With HSE06, we obtain for the Hf_Sr defect (site 1 of 2) in BaSr2Cu in No. 160 (1 in 14) a substitution energy of 2.0 eV.

With PBEsol, we obtain for an ordered MoSi0.5Ge1.5(010) slab in No. 8 (9.8 Å film) a surface formation energy of 2.4 J m⁻².

Calculations on the (100) surface of Cs2HgSnTe4 in I-42m (9.0 Å film) with LDA yield an electron affinity χ of 4.0 eV.

With r²SCAN, we obtain for the (110) surface of PtNiCu3 in Imm2 (4.2 Å film) an average distance from each atom to its closest neighbor of 2.482 angstrom, a slab thickness between the outermost nuclei of 2.182 angstrom and a shortest interatomic distance d_min of 2.390 angstrom.

Calculations on a calcium orthostannate(100) slab in No. 55 (5.7 Å film) with optB88-vdW yield an IP of 5.2 eV.

Calculations on BaCuAsS4 in No. 82 with PBEsol (remark: doubtful) yield an orientationally averaged electronic relative permittivity εr,∞ of 7.507 and a n_avg (long-wavelength limit, mean over directions) of 2.740.

With SevenNet-l3i5 (machine-learned potential), we obtain for CoNi4Cu in No. 123 a formation energy from the elements of 0.0 eV/atom.

Calculations on the Si_Cu^{×} defect in ScCu2Si in No. 63 (32-atom cell) with r²SCAN yield an average outward relaxation of the first-neighbor shell around the defect of 0.022 angstrom and a largest displacement of a host atom of 0.127 angstrom.